Calculated properties

- tetragonal Ag<sub>8</sub>P in I4/mmm, (110) surface, 12.1 Å thin film: r²SCAN mean density of states in a window of roughly ±0.2 eV centred on E<sub>F</sub> 0.296 states/eV per atom
- tetragonal Si<sub>4</sub>CGe<sub>3</sub> in I-42m, (100) surface, 7.9 Å thin film: HSE conduction band minimum below the vacuum level 4.7 eV